[r2SCAN+rVV10] (0001) surface of β-Si3N4 covered by 6.0 NH2 and 6.0 NH per nm², reaction N-Zr(NEtMe)3* + NH3 → N-Zr(NH2)(NEtMe)2* + HNEtMe (co-reactant's ligand exchange; following N-H* + Zr(NEtMe)4 → N-Zr(NEtMe)3* + HNEtMe; the grafted Zr is bonded to one NH and one NH2 of the surface), in-plane supercell area 1.50 nm²: TS distance between the H and N atoms that become bonded = 1.27 angstrom, TS distance between the Zr and N atoms that become bonded = 2.35 angstrom, transition-state interatomic distance of the N–H bond broken in the reaction = 1.34 angstrom, transition-state interatomic distance of the Zr–N bond broken in the reaction = 2.32 angstrom, lower bound on the imaginary vibrational wavenumber of the transition state = 1154 cm⁻¹
[RPBE//rev-vdW-DF2] reaction MoCp2* → Mo(Cp)* + (Cp)* on Mo/Si-terminated tetragonal MoSi2(110): forward activation barrier from the adsorbed reactant = 0.77 eV
[PBEsol] clean GaN(10-10) slab, band of the Si-N stretch of N bonded to three Ga and Si (mixed with the symmetric Ga-N stretch of N bonded to three Ga and Si; one mode per cell) at the reacting site after the step SiMe3(NMe2) → SiMe3* + NMe2*, 1.0 nm² per periodic cell (remark: not checked against measurements; the product may have lower forms): infrared band strength per cell for out-of-plane polarisation = 43 km/mol
[r2SCAN] Ir (fcc) sigma-9 (114)[1-10] symmetric tilt boundary containing Ti, A = 1.25 nm² per solute (remark: only its sign was checked against measurements; the parted cell's thin grains changed as it relaxed): effect of solute on work of separation, per solute atom, Rice-Wang (positive = cohesion-enhancing, negative = embrittling), without solute rearrangement to other surface sites = 0.49 eV, change in the Griffith work of interfacial separation due to the solute (solute left at the site where cleavage finds it) = 0.06 J/m^2
[DD-PBE0 on HSE06 geometries] zinc-blende InP (F-43m), In on P's site, charge -1, spin 1/2, about Cs symmetry, nucleus: In with 4 P at 2.55 to 2.56 Å, 6.51 Å from the atom with the most spin, mean of 2 alike: atomic spin population (Voronoi partitioning) = 0.014 electrons
[r2SCAN-D4/SMD//B3LYP-D4] aqueous Si–N cleavage of the Si(NH2)F2-N(SiH3)2 cluster model of SiN_x with water as the reactant and NH3 as the promoter, associative pathway, 3 additional explicit waters, etchant concentration 1 mol/L (remark: this method missed its lab check): free energy of the fourth transition state (forming the Si–O bond) with respect to the isolated reactants at 25 °C = -2.9 kJ/mol, ΔG(INT4) vs. separated reactants (adduct, 25 °C) = -30.8 kJ/mol, G_rel of the 5th intermediate (adduct, T = 25 °C, referenced to separated reactants) = -43.4 kJ/mol, relative Gibbs energy of transition state 6 (separated reactants = 0), H transfer, 25 °C = -21.4 kJ/mol, free energy of the sixth intermediate, an adduct, with respect to the isolated reactants at 25 °C = -23.4 kJ/mol, ΔG(TS7) vs. separated reactants, Si–N bond breaking, T = 25 °C = -14.6 kJ/mol
[PBEsol ΔSCF on r2SCAN geometries] monoclinic HfO2(001) sandwiched between Ti3AlC(001) electrodes, Ti atom (bonded to 2 C at 2.02 Å, 1 F at 2.14 Å and 2 Al at 2.77 to 2.88 Å; bonded to the added F; 2.1 Å into the electrode from the electrode's other outer plane) at interstitial F (4.1 Å into the electrode from the electrode's outer plane) in a stack (remark: atoms' shifts narrowly missed their lab check; one small model of the interface; the stack's own moments are left out): EB(Ti 2p, with defect) − EB(Ti 2p, same atom without defect) = 0.23 eV, ΔEB^initial(Ti 2p) vs. the same atom without the defect = 0.28 eV, Ti 2p ΔBE, final-state part (with defect minus without, same atom) = -0.05 eV
[r2SCAN on r2SCAN+rVV10 geometries] GeS2 in non-crystalline form, reaction S-S + HBr → S-Br + H-S of one molecule with one S-S bond, minimum over the sampled bonds of this type (remark: the same calculation in r2SCAN+rVV10 missed its lab check on reaction energies; a learned potential made the glass): reaction energy relative to the gas-phase molecule and the pristine glass (negative = exothermic) = -0.38 eV
[TASK on r2SCAN geometries] P63mc 4H-SiC with 1.56% substitution of C by Bi (7.6×10²⁰ cm⁻³), periodic supercell, dopant charge state q = 0, h site next to 4 Si, undoped r2SCAN cell parameters, site point group 3m, SOC not included (remark: the same calculation in HSE06 missed its lab check; another form is close in energy, and other methods may prefer it): electron optical mass parallel to c for the rigid-band host at equal carrier concentration = 0.497 m_e, basal-plane (⊥ c) electron conductivity mass of the pristine host under equivalent rigid-band n-type doping = 0.373 m_e
[HSE06 on r2SCAN geometries] amorphous In-Zn oxide (In:Zn = 1:3), Zn atom (bonded to 4 O at 1.98 to 2.03 Å), defect-free, quenched sample 7 (remark: such values missed their lab check; a learned potential made the glass; the sign means little, as η is near 1): QCC C_Q for Zn-67 = 10.4 MHz
[r2SCAN] Rh (fcc) sigma-9 (114)[1-10] symmetric tilt boundary containing Mg, solute on the most highly compressed Rh site, 1.23 nm² of boundary per solute atom (remark: this method missed its lab check): ΔE_seg (bulk Rh substitutional reference, negative = exothermic segregation) = 0.08 eV
[PBEsol + non-self-consistent spin-orbit coupling on rescaled r2SCAN geometries] Pt2Al3 intermetallic (P-3m1), isolated [0001] wire in vacuum, 0.81 nm in diameter,, periodic Al10Pt7 cell of 17 atoms, current parallel to the wire, at 300 K (remark: not checked against measurements): G_ball = 3.38 G₀, ballistic conductance per unit cross-sectional area = 0.504 ×10¹⁵ S/m², bulk-normalized ballistic conductance per area = 1.65, conductivity relative to bulk at the same constant relaxation time = 0.817
[HSE06 on r2SCAN geometries] amorphous ternary oxide containing gallium and zinc in a mole ratio of 1 to 2, O atom (neighbours Zn at 1.88 Å (which has 2 O), Zn at 1.99 Å (4 O), Zn at 2.10 Å (5 O), Zn at 2.13 Å (4 O); 2.88 Å from the defect) at an O vacancy holding one H (charge 0; as H on metal; the missing O was bonded to 2 Ga and 1 Zn; nearest metals Zn at 1.6 Å, Ga at 1.9 Å, Ga at 2.1 Å, Zn at 3.1 Å and Zn at 3.5 Å) (remark: not checked against measurements; a learned potential made the glass; this form is never the stable one in HSE06): ¹⁷O isotropic hfcc = -22.3 MHz, smallest-magnitude principal component of the oxygen-17 hyperfine interaction = -11.7 MHz, principal ¹⁷O HFCC (middle in magnitude) = -11.8 MHz, principal value of A(¹⁷O) with the largest magnitude = -43.6 MHz
[r2SCAN] a-InGaZnO (In:Ga:Zn = 3:2:1), Ga atom (neighbours O at 1.81, 1.82 and 1.85 Å; nearest metal Zn at 2.99 Å; 1.72 Å from the defect) at an O vacancy with one H 3.3 Å away (charge 0; as H on metal; the missing O was bonded to 1 Ga and 3 Zn; the metals nearest to the vacant site are Ga at 1.7 Å, In at 1.9 Å, Zn at 2.2 Å, Ga at 3.3 Å and In at 3.8 Å) (remark: a learned potential made the glass; this form is never the stable one in HSE06): local s spin magnetization inside the PAW sphere = 0.042 electrons, np↑ − np↓ within the atomic PAW sphere = 0.066 electrons, nd↑ − nd↓ in the atom's PAW sphere = 0.011 electrons
[HSE06] HfO2:Si,Ti (6.25 and 6.25 cat%, respectively) in the monoclinic P21/c phase, 0 GPa, Hf28Si2Ti2O64 quasirandom supercell, single configuration (remark: the monoclinic phase is strongly distorted; a more distorted form of the stress-free monoclinic phase is lower): mean static relative permittivity at constant strain = 18.6, ε_min^S (static, smallest principal value) = 15.6, middle principal static relative permittivity at fixed strain = 19.1, maximum principal value of the clamped static dielectric tensor (constant strain) = 21.1
[r2SCAN + defect scattering theory] Al3Ti (titanium trialuminide) (I4/mmm), complex of a missing Ti atom and a N interstitial defect, D0₂₂ phase (remark: not checked against measurements): isotropic average of the dilute-limit defect resistivity per at.% = 34.1 μΩ cm per at.%, residual resistivity increase per at.% of defects along [100], dilute limit = 31.2 μΩ cm per at.%, Δρ0,c per at.% in the dilute limit = 39.7 μΩ cm per at.%